wurtzite gallium nitride in P6_3mc, point defect H(i), charge 0, spin 1/2, about C3v symmetry, nucleus: Ga with 4 N at 1.94 to 1.95 Å, 4.06 Å from the atom with the most spin, mean of 3 alike
functional: HSE06 hybrid DFT
remark: this charge is never the stable one
⁶⁹Ga quadrupolar coupling constant CQ: 2.41 MHz
nuclear quadrupole coupling asymmetry η: 0.37
local spin population from Voronoi analysis: 0.013 electrons
site-projected net spin of s character (PAW sphere): 0.004 electrons
local p-channel spin population (PAW-sphere projection): 0.010 electrons
Nd↑ − Nd↓ in the atom's PAW sphere: 0.001 electrons